With r²SCAN+U, we obtain for O<sub>4</sub>OsV (I4<sub>1</sub>md) a net spin moment of 0.00 Bohr magnetons per atom.